Sc2SbBi (#194), P replacing Sb (P_Sb), 25% P; revTPSS; density of states N(E) averaged over approximately EF ± 0.4 eV 0.325 states/eV per atom
Pt8Ag (#162); r²SCAN; E_f 0.01 eV atom⁻¹
CsAlSe2 (#15), (001) face, 22.2 Å film; MVS; EA 1.79 eV
AgSeF5 (#9); r²SCAN; E_f -1.61 eV atom⁻¹